When the H-transfer step from adsorbed CH₂NH₂ to the Ru(101̄1) surface, CH₂NH₂* → CHNH₂* + H* is calculated with rev-vdW-DF2, the C-H bond length in the transition state (breaking bond) is 1.57 Å, the abs(ν_imag) at the TS, rigid slab is 914 1/cm, the Bader charge on the adsorbate in the transition state (net) is -0.27 e and the ZPE correction to the forward barrier is -0.12 eV.